First-principles data

r²SCAN+rVV10 predicts that HKS4 (space group P-1) has a mean Bader charge (K) of 0.83 e, a mean Bader charge (H) of 0.12 e and a mean Bader charge (S) of -0.24 e.
r2SCAN meta-GGA predicts that Al3Zn (space group Cmmm) has a field gradient Vzz (Zn) of 1.25 ×10²¹ V/m², a field gradient's asymmetry (Zn) of 0.15, a quadrupole coupling size (Zn) of 3.68 MHz and a highest NQR line (Zn) of 1.10 MHz.
r2SCAN meta-GGA gives the 193Ir nuclear gamma resonance (NGR) spectrum of Ir6NbTi5 (space group Immm) a mean isomer shift against Ir metal of 1.23 mm/s.
r2SCAN meta-GGA predicts that Ni2RhCu (space group Cm) has a field gradient Vzz (Rh) of -0.52 ×10²¹ V/m², a field gradient's asymmetry (Rh) of 0.84, a field gradient Vzz (Cu) of -0.98 ×10²¹ V/m², a field gradient's asymmetry (Cu) of 0.39, a quadrupole coupling size (Cu) of 5.19 MHz and a highest NQR line (Cu) of 2.66 MHz.
r²SCAN+rVV10 predicts that GaNaSSe (space group I2_12_12_1) has an energy above hull of 7 meV/atom, a cohesive energy of 3.55 eV/atom and a density of 3.54 g/cm³.
HSE06 hybrid DFT predicts that At6Cs2Th (space group Fm-3m) has a calculated band gap of 3.32 eV.
r2SCAN meta-GGA predicts that Na2BaPa2O7 (space group I4/mmm) has an elastic constant (C11) of 216 GPa, an elastic constant (C12) of 72.9 GPa, an elastic constant (C13) of 56.7 GPa, an elastic constant (C33) of 85.5 GPa, an elastic constant (C44) of 42.8 GPa and an elastic constant (C66) of 45.3 GPa.
r2SCAN meta-GGA gives Ni4RhPd4 (space group I4/mmm) a log moment slope with log volume of 0.34 and a hydrostatic bulk modulus of 197 GPa.
r2SCAN meta-GGA predicts that CoIrZr4 (space group I422) has a mean Bader basin volume (Zr) of 17.8 Å³, a mean Bader basin volume (Co) of 19.7 Å³ and a mean Bader basin volume (Ir) of 26.4 Å³.
r²SCAN+U shifted to the HSE06 gap predicts that SrCo2O4 (space group Pmmn) has a refractive index at 589 nm (along a) of 2.28, a refractive index at 589 nm (along b) of 2.14 and a refractive index at 589 nm (along c) of 2.29.
r2SCAN meta-GGA predicts that CaPuO2(SeO3)2 (space group P-1) has an electron density of states mass of 11 m_e, an effective density of conduction states at 300 K of 9.7e+20 per cm³, a distance to the next conduction band of its spin of 0.01 eV, a distance to the conduction bottom of the other spin of 0.34 eV, a hole mass of 7.0 m_e and a hole density of states mass of 4.6 m_e.
r²SCAN+rVV10 predicts that C10H16Br2N2O2S (space group P-1) has a mean Bader basin volume (C) of 7.7 Å³, a mean Bader basin volume (H) of 5.7 Å³, a mean Bader basin volume (O) of 17.4 Å³, a mean Bader basin volume (N) of 10.7 Å³, a mean Bader basin volume (S) of 18.0 Å³ and a mean Bader basin volume (Br) of 39.6 Å³.
r²SCAN+U gives CaMn3O14P4 (space group P2_1/c) a bulk over shear modulus of 2.14, a longitudinal sound speed of 6.49 km/s, a transverse sound speed of 3.48 km/s, a mean sound speed of 3.89 km/s, a Debye temperature of 508 K and a minimum lattice thermal conductivity of 1.4 W/(m K).
r²SCAN+U predicts that Ba5Mn4O21Sm8 (space group I4/m) has a nearest neighbours (Mn–O) of 2.04 Å, a nearest neighbours (Sm–O) of 2.33 Å and a nearest neighbours (Ba–O) of 2.65 Å.
r²SCAN+rVV10 predicts that Na3AcBi2Se6 (space group C2/m) has a mean Bader charge (Na) of 0.86 e, a mean Bader charge (Bi) of 1.18 e, a mean Bader charge (Ac) of 1.99 e and a mean Bader charge (Se) of -1.15 e.
r2SCAN meta-GGA gives Ba3O9Ti2Zr (space group P-3m1) an electrons per atom (filled shells, O 2p) of 5.1 and a band centre from the valence band top (filled shells, O 2p) of -1.91 eV.